{"compound": "gas-phase dissociation NbF4(NEtMe) → NbF3(NEtMe) + F", "method": "B2GP-PLYP-D3(BJ)//ωB97X-D3(BJ)", "remark": "not checked against measurements", "bond strength (BDE, 0 K) [eV]": 5.31}